DFT (r2SCAN) predicts that orthorhombic Si₅GeC₄ (Imm2, no. 44) has an average nearest-neighbor distance around Si (CN = 2) of 1.917 angstrom.